Simulation summary

We ran r²SCAN+U on rhombohedral CoGeF6 [R-3] (for T = 600 K) and found that its size of cubic forces relative to harmonic forces in per cent for classical thermal motion is 24, its percentage contribution of four-phonon processes to the scattering of heat-carrying phonons is 22 and its off-diagonal contribution to lattice thermal conductivity in percent is 16.
We ran r²SCAN on monoclinic Nd4Cu2O7 [C2/m] (for T = 300 K) and found that its size of cubic forces relative to harmonic forces in per cent for classical thermal motion is 18, its percentage contribution of four-phonon processes to the scattering of heat-carrying phonons is 18 and its off-diagonal contribution to lattice thermal conductivity in percent is 15.